First-principles data

PbNaRbO₃ (C2/c, monoclinic) was studied in r2SCAN shifted to the HSE06 gap, where its refractive index in the long-wavelength limit equals 1.89, its electronic dielectric constant equals 3.57, its RI at 589 nm equals 1.98, its birefringence Δn at long wavelengths equals 0.098, its refractive-index anisotropy at 589 nm equals 0.107 and its direct absorption onset at α = 1 μm⁻¹ equals 2.75 eV.
quadruple perovskite Fe₄Cu₃TmO₁₂ (Im3̄, cubic) was studied in r2SCAN+U shifted to the HSE06 gap (remark: 4f levels left out), where its refractive index in the long-wavelength limit equals 2.85, its electronic dielectric constant equals 8.14, its RI at 589 nm equals 4.23, its direct absorption onset at α = 1 μm⁻¹ equals 2.03 eV, its computed absorption edge offset above Eg equals 0.00 eV and its direct absorption onset at α = 10 μm⁻¹ equals 2.16 eV.
CaTiB₂O₆ (R3̄, rhombohedral) was studied in r2SCAN shifted to the HSE06 gap, where its refractive index in the long-wavelength limit equals 1.89, its electronic dielectric constant equals 3.58, its RI at 589 nm equals 1.93, its birefringence Δn at long wavelengths equals 0.106, its refractive-index anisotropy at 589 nm equals 0.115 and its Abbe number (νd) equals 29.
Within r2SCAN shifted to the HSE06 gap, NpNa₅O₄ (C2/m, monoclinic) is found to have a refractive index in the long-wavelength limit of 2.49, an electronic dielectric constant of 6.18, a RI at 589 nm of 1.62, a birefringence Δn at long wavelengths of 0.890, a refractive-index anisotropy at 589 nm of 0.712 and a direct absorption onset at α = 1 μm⁻¹ of 0.67 eV.